Computed values

We ran DFT (r2SCAN) on Mg4SSe2Te in C222 (-0.8% uniaxial strain along [001]) and found that its hole conductivity effective mass (directional harmonic mean) is 1.288 mₑ, its strain-induced change in total energy is 0.149 meV/atom and its stress along the uniaxial loading direction (positive for tension) is -0.210 GPa. We ran DFT-PBEsol on Sb$_2$O$_2$Se in Immm, orthorhombic and found that its lowest q = 0 optical phonon frequency ν$_{opt}$ (minus sign if imaginary) is -122.4 1/cm, its spectral reflectance at 589 nm is 44.86 %, its n at 589 nm is 4.452, its 589 nm extinction coefficient is 1.603, its n at 193 nm is 1.672 and its 193 nm extinction coefficient is 1.263.